DFT results

hexagonal Co2InGaO5 (space group P6_3/mmc); PBE+U; volume per atom: 12.2 Å^3/atom
trigonal Cu2GaAlO4 (space group P-3m1), +2.4% biaxial strain in the (10-10) plane; DFT (PBEsol); volume per atom: 10.7 Å^3/atom
VSe2, sheet, +1% biaxial strain in its plane; DFT (PBE); mean nearest-neighbour distance: 2.516 Å; geometric thickness (center to center of the outermost atoms): 3.183 Å; distance from vanadium to the closest atom in its first coordination shell: 2.516 Å; longest center-to-vertex distance in the V coordination polyhedron: 2.516 Å
YSc3InN5 (space group Cm), +2.4% uniaxial strain along [010]; PET-OMat-S+D3(BJ) (machine-learned potential); strain energy E_s: 6.749 meV atom⁻¹; uniaxial stress σ (positive in tension): 7.325 GPa